Computed values

Ti$_4$Ru$_5$Ge [P4/mmm, tetragonal], (101) surface plane, 6.0 Å thick; PBEsol; average DOS within approximately ±0.2 eV of the Fermi level 0.565 states/eV per atom
La2Co2Ge2N [C2/m], (010) surface, 9.8 Å film; PBEsol; average DOS within approximately ±0.2 eV of the Fermi level 0.854 states/eV per atom
PtCuZn$_3$ [C2/c, monoclinic], (001) surface plane, 8.7 Å thick; optPBE-vdW (remark: doubtful); average DOS within approximately ±0.2 eV of the Fermi level 0.358 states/eV per atom
Ba$_2$CuZn [P6$_3$/mmc, hexagonal], (10$\bar{1}$0) surface plane, 3.9 Å thick; PBEsol (remark: doubtful: the k-mesh, or the interpolation on it, may be too coarse); average DOS within approximately ±0.2 eV of the Fermi level 1.278 states/eV per atom
ZrRhGa [P$\bar{6}$2m, hexagonal], (10$\bar{1}$0) surface plane, 12.5 Å thick; PBEsol; average DOS within approximately ±0.2 eV of the Fermi level 0.662 states/eV per atom
Zr$_{10}$Ga$_6$N [P$\bar{3}$1m, trigonal], (11$\bar{2}$0) surface plane, 8.1 Å thick; BEEF-vdW; average DOS within approximately ±0.2 eV of the Fermi level 1.084 states/eV per atom
Pd$_2$Au$_8$Ag [C2/m, monoclinic], (001) surface plane, 12.3 Å thick; HISS; average DOS within approximately ±0.2 eV of the Fermi level 0.240 states/eV per atom
Nb$_4$CrSi$_3$ [I4/mcm, tetragonal], (101) surface plane, 10.9 Å thick; WC; average DOS within approximately ±0.2 eV of the Fermi level 0.694 states/eV per atom
RuB [I4$_1$md, tetragonal], (100) surface plane, 8.5 Å thick; PBEsol; average DOS within approximately ±0.2 eV of the Fermi level 0.685 states/eV per atom
MgZrSb [I4/mmm, tetragonal], (001) surface plane, 14.7 Å thick; r2SCAN; average DOS within approximately ±0.2 eV of the Fermi level 0.503 states/eV per atom
TiAu$_4$ [I4/m, tetragonal]; HSE06 (remark: doubtful: the average over energy may be far from the value at the Fermi level itself, and can even change the other way); average DOS within approximately ±0.2 eV of the Fermi level 0.394 states/eV per atom
ThZn4 [I4/mmm], (100) surface, 4.2 Å film; r2SCAN (remark: doubtful); average DOS within approximately ±0.2 eV of the Fermi level 0.651 states/eV per atom
Ti$_2$Ga$_3$ [P4/m, tetragonal], (100) surface plane, 15.5 Å thick; PBEsol; average DOS within approximately ±0.2 eV of the Fermi level 0.609 states/eV per atom
rock-salt ScAs; r2SCAN+SOC; average DOS within approximately ±0.2 eV of the Fermi level 0.109 states/eV per atom
V$_3$B$_4$ [Immm, orthorhombic], (010) surface plane, 6.0 Å thick; PBEsol; average DOS within approximately ±0.2 eV of the Fermi level 0.720 states/eV per atom; DOS spin polarization near E$_F$ -5.71 %; maximum local spin moment 0.621 Bohr magnetons
HfPdNiAl [P-6m2]; LDA; average DOS within approximately ±0.2 eV of the Fermi level 0.609 states/eV per atom
Pd8AgGa2 [C2/m], (110) surface, 11.4 Å film; r2SCAN+SOC; average DOS within approximately ±0.2 eV of the Fermi level 0.452 states/eV per atom
WGe$_2$ [Pnma, orthorhombic], (001) surface plane, 8.5 Å thick; r2SCAN; average DOS within approximately ±0.2 eV of the Fermi level 0.423 states/eV per atom
BaMg2Au, (001) film, about 13 Å thick (on the ordered crystal's own axes), with Cd for the outermost Mg; rev-vdW-DF2; average DOS within approximately ±0.2 eV of the Fermi level 0.640 states/eV per atom
TaB2 [I41/amd], (100) surface, 9.5 Å film; N12; average DOS within approximately ±0.2 eV of the Fermi level 0.245 states/eV per atom
TiMoAl$_4$, (001) film, film thickness ca. 12 Å, Miller indices {001} in the underlying tetragonal lattice, Nb substitution at the outermost Ti positions; rev-vdW-DF2; average DOS within approximately ±0.2 eV of the Fermi level 0.713 states/eV per atom
ZrPd$_2$Cu [Pmmn, orthorhombic], (100) surface plane, 9.1 Å thick; rev-vdW-DF2; average DOS within approximately ±0.2 eV of the Fermi level 0.548 states/eV per atom
HfTa$_2$Ge$_2$ [P4/mbm, tetragonal], (100) surface plane, 6.9 Å thick; PBEsol; average DOS within approximately ±0.2 eV of the Fermi level 0.890 states/eV per atom
PoSe$_3$ [Im$\bar{3}$m, cubic]; SCAN+rVV10; average DOS within approximately ±0.2 eV of the Fermi level 0.557 states/eV per atom; average Fermi velocity 13.15 10⁵ m/s